{"compound": "amorphous In-Zn mixed oxide with a molar In-to-Zn ratio of 1:5", "system": "Zn atom (with a share of the trapped electrons; neighbours O at 1.90 and 2.11 Å; H at 1.60 Å; nearest metal Zn at 2.88 Å; 1.6 Å from the defect) at an O vacancy with one H 2.3 Å away (charge -1; as H on metal; the missing O was bonded to 1 In and 4 Zn; the metals nearest to the vacant site are Zn at 1.5 Å, Zn at 1.7 Å, Zn at 2.0 Å, Zn at 2.4 Å and In at 2.4 Å)", "method": "LAK ΔSCF on r²SCAN geometries", "remark": "not checked against measurements; a learned potential made the glass; it may ionize in a larger cell; metals trap two of the electrons, and in HSE06 such forms are almost never as stable as charge +1; without the cell's charged background, about 0.2 eV higher per unit of positive charge", "Zn 2p chemical shift in binding energy, referenced to the average of all Zn sites in the defect-free film [eV]": 0.71}
{"compound": "amorphous 3:1:1 indium-gallium-zinc oxide", "system": "Zn atom (with a share of the trapped electrons; neighbours O at 1.95 and 2.04 Å; H at 1.68 Å; nearest metal In at 2.57 Å; 1.68 Å from the defect) at an O vacancy holding one H (charge -1; as H on metal; the missing O was bonded to 2 In and 2 Zn; nearest metals Zn at 1.7 Å, Zn at 1.9 Å, In at 2.4 Å, Zn at 2.5 Å and Ga at 3.2 Å)", "method": "HSE06 ΔSCF on r²SCAN geometries", "remark": "not checked against measurements; a learned potential made the glass; it may ionize in a larger cell; metals trap two of the electrons, and in HSE06 such forms are almost never as stable as charge +1; includes a lasting rearrangement of the glass; without the cell's charged background, about 0.2 eV higher per unit of positive charge", "Zn 2p chemical shift in binding energy, referenced to the average of all Zn sites in the defect-free film [eV]": 0.09}